Computed values

trigonal yttrium oxyfluoride, Ti interstitial | r2SCAN with HSE06 band edges (remark: a lower state may be missing; an unsure finite-size correction; a charge may not be stable) | zero-phonon energy for electron capture at a centre of charge +3 4.41 eV | relaxation energy for electron capture in charge state +3 1.16 eV | mean phonon energy of the q → q − 1 electron-capture transition with q = +3 58 meV | Huang–Rhys factor (lower bound) for electron capture in the +3 charge state 20.0 | classical barrier height Eb for radiationless electron capture at defect charge +3 2.26 eV | FWHM at 300 K of the luminescence from electron capture by a centre of charge +3 0.68 eV
β-silicon nitride, Si-site Au, charge state -3, Au relaxed off-center | DFT-PBEsol | interatomic distance between Au and the 4th nearest of the nitrogen atoms neighboring it or its starting position 2.38 Å | Au–N stretching force constant for the 4th nearest N among the neighbors of Au and of its initial site 2.4 eV/Å² | minimum gold–silicon separation within the combined coordination environment of Au and its starting site 2.44 Å | Au–Si stretching force constant for the nearest Si among the neighbors of Au and of its initial site 5.2 eV/Å²
Cl on O's site in amorphous In-Ga oxide (In:Ga = 1:1), at an O site originally bonded to Ga at 1.85 Å, Ga at 1.88 Å, Ga at 2.04 Å, Fermi level at the conduction band minimum, against ½Cl2 and ½O2 | DD-PBE0 (remark: a learned potential made the glass; not checked against measurements; one site in one model; the ion has left its site, so it's more like an interstitial near a neutral vacancy; includes a lasting rearrangement of the glass) | E_form, charge state -1 3.62 eV
HfO2/SiO2 on Si(001), O atom (bonded to 2 Si at 1.64 Å with an angle of 164°; 2.4 Å into the amorphous SiO2 from the Si/SiO2 interface at the channel's upper face) in a stack | r2SCAN ΔSCF on HSE06 geometries (remark: atoms' shifts narrowly missed their lab check; one small model of the interface) | O 1s photoelectron peak shift in binding energy, zeroed at the mean line within the amorphous SiO2 film on the channel's upper side 0.11 eV